Calculated properties

Compound	Symmetry	Functional	Remark	Formation energy from the elements [eV per atom]
Sc8AsP3Se4	R-3m	SevenNet-0 (machine-learned potential)	-	-1.63
Co1 Pd3 V12	Fm-3	r²SCAN	-	-0.15
Ba2CoWO6	Fm-3m	GGA-PBEsol	-	-2.42
W2MoVO8	Cmm2	HSE	doubtful: it includes the strain energy of another functional's geometry	-2.02